formula	case	theory	remark	result
the reaction Rh(cyclo[CCH2CH2CHCHCH2CH2CH])* → Rh* + cyclo[CCH2CH2CHCHCH2CH2CH]* on Rh(211) precovered with 15.0 O per nm²	1.07 nm² cell	RPBE//rev-vdW-DF2	the surface itself rearranges; the search may have missed a lower arrangement of the layer; a lower path may have been missed; only an estimate, as no saddle converged	forward activation barrier from the adsorbed reactant 1.61 eV
the reaction Ir(hfac)(CO)2* → Ir(CF3C(O)CC(CF3)O)(CO)2* + H* on Ir(111) precovered with 6.2 CH3 per nm²	1.61 nm² cell, hfac: hexafluoroacetylacetonate	optB88-vdW//rev-vdW-DF2	the same calculation in rev-vdW-DF2 missed its lab check on clean surfaces' barriers; the barrier may be too high, as the path starts above the reactants' lowest state	forward activation barrier from the adsorbed reactant 2.52 eV; ETS relative to the gas-phase reactant 0.72 eV; transition-state destabilisation relative to the clean surface, both energies referenced to the gas (positive = less stable) 2.38 eV
the reaction Al(CH3CH(CH2)CH3)3* → Al(CH3CH(CH2)CH3)2* + CH3CH(CH2)CH3* on Al/Ni-terminated NiAl(110) precovered with 1.8 dmap per nm²	1.64 nm² cell, dmap: 1-dimethylamino-2-propoxide	r2SCAN+rVV10//rev-vdW-DF2	the same calculation in rev-vdW-DF2 missed its lab check on clean surfaces' barriers; the layer rearranges into a higher form than its reference, and a lower one may exist; the search may have missed a lower arrangement of the layer	forward activation barrier from the adsorbed reactant 0.48 eV
SiHCl3* dissociation to SiCl3* + H* on the (111) face of Si-terminated NiSi2 carrying 7.8 CO per nm²	A = 1.15 nm²	rev-vdW-DF2	this method missed its lab check on clean surfaces' barriers; the surface itself rearranges; the layer rearranges into a lower form than its reference; the layer has a lower arrangement that the search missed; counts from the reactant's rearranged layer; the top may be too high, as its layer is in a higher form than the reactant's; the layer is metastable; only an estimate, as no saddle converged	forward activation barrier from the adsorbed reactant 1.74 eV
the reaction SiFCH3* → SiCH3* + F* on Mo/Si-terminated tetragonal MoSi2(110)	-	RPBE//rev-vdW-DF2	-	forward activation barrier from the adsorbed reactant 0.56 eV
the reaction Al(C2H5)3* → Al(C2H5)2* + C2H5* on Al-terminated RuAl(100) precovered with 2.5 acac per nm²	1.61 nm² cell, acac: acetylacetonate	optB88-vdW//rev-vdW-DF2	the same calculation in rev-vdW-DF2 missed its lab check on clean surfaces' barriers	forward activation barrier from the adsorbed reactant 1.13 eV; ETS relative to the gas-phase reactant -0.22 eV
reaction Ti(CH3CH(CH2)O)(CH3CH(CH3)O)3* → Ti(CH3CH(CH3)O)3* + CH3CH(CH2)O* on Si/Ti-terminated C54-TiSi2(131) (axes a < b < c)	-	optB88-vdW//rev-vdW-DF2	the same calculation in rev-vdW-DF2 missed its lab check; the saddle has no imaginary mode on a rigid slab	forward activation barrier from the adsorbed reactant 0.06 eV
F loss from SiCl3F* to give SiCl3* and F* on the Si-terminated (210) facet of HfSi (axis convention b < c < a)	-	optB88-vdW//rev-vdW-DF2	the same calculation in rev-vdW-DF2 missed its lab check; the path may rise further; only an estimate, as no saddle converged; further bonds break past the saddle	forward activation barrier from the adsorbed reactant 0.11 eV; ETS relative to the gas-phase reactant -0.59 eV
reaction Mo(CH2CHCH2)Cp(CO)2* → Mo(CH2CHCH)Cp(CO)2* + H* on Mo(110) precovered with 9.1 NH per nm²	A = 1.75 nm²	RPBE//rev-vdW-DF2	the layer has a lower arrangement that the search missed; the layer rearranges into a higher form than its reference, and a lower one may exist; the reactant is unbound in this method, so this means little	forward activation barrier from the adsorbed reactant 1.10 eV
reaction SiH3CH3* → CH3* + SiH3* on Si-terminated PtSi(011) (axes b < a < c) precovered with 4.4 PF3 per nm²	A = 1.58 nm²	r2SCAN+rVV10//rev-vdW-DF2	the same calculation in rev-vdW-DF2 missed its lab check on clean surfaces' barriers; the layer rearranges into a lower form than its reference; counts from the reactant's rearranged layer; the search may have missed a lower arrangement of the layer	forward activation barrier from the adsorbed reactant 1.08 eV
elementary step SiCl2F* → SiClF* + Cl* at the Co/Si-terminated (110) surface of CoSi2	-	RPBE//rev-vdW-DF2	-	forward activation barrier from the adsorbed reactant 0.17 eV
the reaction Si3H8* → SiH3SiH2SiH2* + H* on Si-terminated TaSi2(10-12) precovered with 15.7 F per nm²	1.53 nm² cell	r2SCAN+rVV10//rev-vdW-DF2	the same calculation in rev-vdW-DF2 missed its lab check on clean surfaces' barriers; the surface itself rearranges; the layer rearranges into a lower form than its reference; an adsorbed state may be short-lived; it may split as it lands; the layer has a lower arrangement that the search missed; counts from the reactant's rearranged layer; the search may have missed a lower arrangement of the layer; may include a further rebuilding of the surface	forward activation barrier from the adsorbed reactant 0.93 eV
reaction C2* → 2 C* on Al/Co-terminated CoAl(110) precovered with 14.3 Al per nm²	A = 0.91 nm²	rev-vdW-DF2	this method missed its lab check on clean surfaces' barriers; an adsorbed state may be short-lived; the barrier may be too high, as the path starts above the reactants' lowest state; the surface itself rearranges	forward activation barrier from the adsorbed reactant 1.00 eV
SiH2Cl2(ads) → SiHCl2(ads) + H(ads) on Me-amd-precovered (3.2 nm⁻²) Co/Si-terminated CoSi(100)	1.56 nm² cell, Me-amd: N,N'-dimethylacetamidinate	rev-vdW-DF2	this method missed its lab check on clean surfaces' barriers; it may split as it lands; the layer has a lower arrangement that the search missed; only an estimate, as no saddle converged; the top lies below the separated reactants or products	forward activation barrier from the adsorbed reactant -0.05 eV
the reaction Ru(acac)2(CO)2* → Ru(CH3C(O)CHC(CH2)O)(acac)(CO)2* + H* on Ru(0001) precovered with 15.7 Zn per nm²	1.59 nm² cell, acac: acetylacetonate	RPBE//rev-vdW-DF2	the reactant is unbound in this method, so this means little	forward activation barrier from the adsorbed reactant 2.88 eV
the reaction HCl* → Cl* + H* on Al-terminated γ-TiAl(110) precovered with 11.0 Cl per nm²	1.37 nm² cell	optB88-vdW//rev-vdW-DF2	the same calculation in rev-vdW-DF2 missed its lab check on clean surfaces' barriers; the surface itself rearranges; the layer rearranges into a lower form than its reference; the layer has a lower arrangement that the search missed; counts from the reactant's rearranged layer; the top may be too high, as its layer is in a higher form than the reactant's; may include a further rebuilding of the surface; the layer is metastable	forward activation barrier from the adsorbed reactant 2.40 eV
reaction Hf(NH3)CpCl* → Hf(HCl)(NH2)(Cp)* on Hf/N-terminated HfN(100)	-	r2SCAN+rVV10//rev-vdW-DF2	the same calculation in rev-vdW-DF2 missed its lab check; only an estimate, as no saddle converged; a reactant or product has no intact minimum	forward activation barrier from the adsorbed reactant 1.93 eV
the reaction CHNH2* → NH2* + CH* on Si/Ti-terminated Ti5Si3(0001)	-	optB88-vdW//rev-vdW-DF2	the same calculation in rev-vdW-DF2 missed its lab check; the program warned about an electronic state	forward activation barrier from the adsorbed reactant 0.66 eV
surface reaction SiH4_ad → SiH3_ad + H_ad on Si-terminated WSi2(112) (tetragonal phase) in the presence of 16.9 coadsorbed F per nm²	A = 1.24 nm²	RPBE//rev-vdW-DF2	the surface itself rearranges; the layer has a lower arrangement that the search missed; the layer rearranges into a higher form than its reference, and a lower one may exist; may include a further rebuilding of the surface; the reactant is unbound in this method, so this means little	forward activation barrier from the adsorbed reactant 2.36 eV
surface reaction Mo(CO)5(ads) → Mo(CO)4(ads) + CO(ads) on Mo/N-terminated β-Mo2N(001)	-	optB88-vdW//rev-vdW-DF2	the same calculation in rev-vdW-DF2 missed its lab check; only an estimate, as no saddle converged	forward activation barrier from the adsorbed reactant 0.10 eV
bond-breaking step CHNH2* → NH2* + CH* on η2-CuAl(001) (b < c < a) terminated in Al/Cu	-	RPBE//rev-vdW-DF2	-	forward activation barrier from the adsorbed reactant 1.00 eV
the reaction Sc(CH3C(O)CHC(CH2)O)(acac)* → Sc(acac)* + CH3C(O)CHC(CH2)O* on Sc/Si-terminated ScSi(010) (axes c < a < b)	acac: acetylacetonate	rev-vdW-DF2	this method missed its lab check; only an estimate, as no saddle converged	forward activation barrier from the adsorbed reactant 2.20 eV
Nb(CH3)3Cl2* dissociation to Nb(CH3)3Cl* + Cl* on the (10-12) face of Si-terminated NbSi2 carrying 3.3 N(CH3)2 per nm²	A = 1.53 nm²	rev-vdW-DF2	this method missed its lab check on clean surfaces' barriers; the layer rearranges into a higher form than its reference, and a lower one may exist; the surface itself rearranges; the search may have missed a lower arrangement of the layer	forward activation barrier from the adsorbed reactant 0.34 eV
reaction CH4* → CH3* + H* on Si-terminated IrSi(011) (axes b < a < c) precovered with 8.9 CH3 per nm²	A = 1.57 nm²	optB88-vdW//rev-vdW-DF2	the same calculation in rev-vdW-DF2 missed its lab check on clean surfaces' barriers; the layer rearranges into a lower form than its reference; the layer has a lower arrangement that the search missed; counts from the reactant's rearranged layer; the top may be too high, as its layer is in a higher form than the reactant's	forward activation barrier from the adsorbed reactant 2.02 eV